Calculated properties

compound & symmetry & case & theory & remark & result \\
\hline
a-Ir$_{80}$Si$_{20}$ & - & quenched from the melt, no thermal motion & r2SCAN + Kubo-Greenwood on PBEsol geometries & this method missed its lab check on glasses; a learned potential made the glass & residual resistivity ρ$_0$ 130 μΩ·cm \\
platinum silicide (PtSi) & No. 62 & free-standing (010) slab, 0.18 nm thick,, thickness 1 ML, temperature 300 K, current direction [100] & r2SCAN & not checked against measurements; as cut, the layer is separate chains rather than a bonded sheet; partly reconstructed from the ideal cut; very sensitive to the Fermi level & Sharvin conductance per width G$_{Sh}$/W at a Fermi-level offset of -0.2 eV 1.48 G₀/nm; Sharvin conductance per width G$_{Sh}$/W at a Fermi-level offset of -0.1 eV 1.02 G₀/nm; Sharvin conductance per width G$_{Sh}$/W at a Fermi-level offset of +0.1 eV 0.497 G₀/nm; Sharvin conductance per width G$_{Sh}$/W at a Fermi-level offset of +0.2 eV 0.745 G₀/nm \\
α-quartz SiO$_2$ & No. 154 & complex of a substitutional P impurity at the Si site and an O vacancy, M$_{tot}$ = 1 μ_B at q = 0, M$_{tot}$ = 0 μ_B at q = -1, metastable state at q = -1 & HSE06 & such values missed their lab check & photoluminescence linewidth at 0 K for recombination of a valence-band hole with the defect in charge state -1 0.64 eV \\
hydrogenated amorphous carbon (a-C:H) with 36% H (modelled as C96H54) & - & reaction C=C + HF → C(F)-CH of one molecule with one C=C bond, at one 1.32 Å bond picked as typical, with the attacked C bonded to 3 C, and the double bond's other C to 3 C at angles of 116° and 126° to the bond, in the product & r2SCAN+rVV10 & the glass is a bond-switching model & distance from the attacked C to the double bond's other C 1.51 Å; distance between the attacked C and the F of the molecule 1.44 angstrom; F–H distance (F from the molecule, H the transferred atom) 1.99 angstrom; distance from the double bond's other C to the transferred H 1.09 Å \\
bare MgO(100) & - & O atom (bonded to Mo, and to Mg of the surface; O-Mo 1.71 Å, O-surface Mg 2.18 Å) of intact adsorbed MoO2Cl2, coverage 0.71 per nm² & r2SCAN ΔSCF on r2SCAN+rVV10 geometries & its lab check passed, but had no case like this; a bond of the surface opens & O 1s core-level shift excluding final-state screening, relative to the same line of the substrate 2.87 eV \\
short-circuited SrRuO$_3$/PbTiO$_3$/SrRuO$_3$ (001) capacitor with a tetragonal P4mm film and RuO$_2$-terminated electrodes & - & PbO-terminated film of 17 cation planes under -3% biaxial strain, cubic perovskite SrRuO$_3$ electrodes coherently strained to the film, sharp interfaces, monodomain & PBEsol on r2SCAN+rVV10 geometries & not checked against measurements; sensitive to spin; carriers spilled into the film in r2SCAN+rVV10, so barriers and fields reflect a pinned band edge, not the interface & out-of-plane electric field in the film (negative when opposite to the polarization) -4.8 MV/cm \\
(In, Ta) co-doped SrTiO$_3$ perovskite (1 In and 1 Ta on Ti sites per 8 f.u.) & - & most favorable arrangement found, cell and ions relaxed, space group P1, referred to pseudo-cubic axes a ≤ b ≤ c & PBEsol & not checked against measurements; functionals give different space groups; the cell is polar, so this may be a frozen ferroelectric's response; omits the quantum motion that keeps real SrTiO3 non-polar; includes local shifts around the defects & ionic polarization calculated from formal charges 14.4 μC cm⁻² \\
(10$\bar{1}$0) surface of GaN with one NH$_2$ group bound to each outermost gallium atom and one hydrogen atom to each outermost nitrogen atom & - & O atom (in ClMoO2; bonded to Mo; accepting an H bond from N) of the adsorbed product of the step N-H* + MoO2Cl2 → N-MoO2Cl* + HCl, at a coverage of 1.01/nm² & HSE06 ΔSCF on r2SCAN+rVV10 geometries & not checked against measurements; the product may have lower forms & O 1s binding energy shift relative to O bonded to Mo in gas-phase MoO$_2$Cl$_2$ -4.13 eV \\
single Ru adatom on Cu(100) with both in-plane lattice constants reduced by 3% & - & - & PBEsol & the same calculation in r2SCAN+rVV10 missed its lab check on metal adatoms & adsorption energy relative to the free atom (negative = bound) -4.455 eV \\
SrTiO$_3$–SrSnO$_3$ perovskite superlattice with (001) orientation & - & 1 and 1 cation planes in turn, stress-free, space group P1, pseudocubic axes a ≤ b, single domain at 0 K and fixed strain & LDA & the same calculation in r2SCAN+rVV10 missed its lab check; a very soft mode makes the permittivity uncertain normal to the layers; functionals disagree on how polar it is; the cell is polar, so this may be a frozen ferroelectric's response; its symmetry isn't settled; omits the quantum motion that keeps real SrTiO3 non-polar & average static permittivity ⟨ε$_s$⟩ 428; out-of-plane ε$_s$ 31.9; static relative permittivity along the a axis 312; ε$_b$(0) 940; total (ionic + electronic) dielectric constant in the c direction 31.6 \\
a-Si$_3$N$_4$ with 4.3 NH$_2$/nm² and 4.3 NH/nm² & - & reaction NH2* + tBuCOOH → O2CtBu* + NH3 (tBuCOOH = pivalic acid), cell footprint 1.16 nm² & ωB97M-V//r2SCAN+rVV10 & r2SCAN+rVV10 missed its lab check on barriers; its edge-sharing tetrahedra may be unusually reactive; one patch of a glass that a learned potential made; the slab has a lower form & reaction barrier from the adsorbed state 0.73 eV; ΔE$_{TS}$ (vs. separated reactants) -0.29 eV \\
gaseous Si(NEt2)(OMe)2 & - & name: (diethylamido)dimethoxosilicon & ωB97M-V without VV10//ωB97X-D3(BJ) & not checked against measurements & mean static electronic polarizability volume α′ 18.2 Å³ \\
Ga adatom on a free-standing 1H-MoS$_2$ monolayer with a nearest-neighbour S divacancy in the top layer & - & - & r2SCAN+rVV10 & not checked against measurements & out-of-plane diffusion barrier across the sheet from the top side, from the landing site 3.42 eV; activation energy for passing through the sheet from below, starting from the landing site 3.17 eV \\
isolated neutral Y–Tl diatomic system & - & spin-polarized (unrestricted), lowest state found & scalar-relativistic Hartree-Fock & unlike r2SCAN's & number of unpaired electrons (n$_α$ − n$_β$) at r = 0.35 Å 2; number of unpaired electrons (n$_α$ − n$_β$) at r = 0.4 Å 6; number of unpaired electrons (n$_α$ − n$_β$) at r = 1.1 Å 2; number of unpaired electrons (n$_α$ − n$_β$) at r = 1.2 Å 4; number of unpaired electrons (n$_α$ − n$_β$) at r = 1.3 Å 4; number of unpaired electrons (n$_α$ − n$_β$) at r = 1.4 Å 4 \\
tetragonal P4mm PbTiO$_3$(001) slab between two Ru-terminated RuAl(001) contacts held at the same potential & - & 17 cation planes thick, ending in TiO2, CsCl-type RuAl strained to fit the film, abrupt single-domain model, at the interface that the polarization points away from & r2SCAN+rVV10 & not checked against measurements; the electrode is strained by up to 8.0% & areal density of O(film)–Ru(electrode) contacts 13.3 per nm²; shortest distance from a film oxygen atom to an electrode ruthenium atom 2.03 angstrom; average O–Ru contact length (O in the film, Ru in the electrode) 2.03 angstrom; areal density of Ti(film)–Ru(electrode) contacts 26.6 per nm²; shortest distance from a film titanium atom to an electrode ruthenium atom 3.02 angstrom; average Ti–Ru contact length (Ti in the film, Ru in the electrode) 3.02 angstrom \\
amorphous mixed oxide of indium, gallium and zinc in the atomic proportions 1:2:1 & - & H atom (neighbours Ga at 1.62 Å (which has 3 O), In at 2.01 Å (4 O); nearest O at 2.51 and 2.69 Å) at an O vacancy holding one H (charge 0; as H on metal; the missing O was bonded to 1 In, 1 Ga and 1 Zn; nearest metals Ga at 1.8 Å, In at 2.1 Å, Zn at 2.5 Å, Ga at 2.9 Å and Zn at 3.1 Å) & r2SCAN & not checked against measurements; a learned potential made the glass; it may ionize in a larger cell; this form is never the stable one in HSE06 & isotropic ¹H HFCC 48.7 MHz; weakest principal hyperfine coupling to the hydrogen-1 nucleus 43.6 MHz; middle eigenvalue of the ¹H hyperfine matrix (ordered by magnitude) 43.8 MHz; ¹H A-tensor principal value (largest by absolute value) 58.6 MHz \\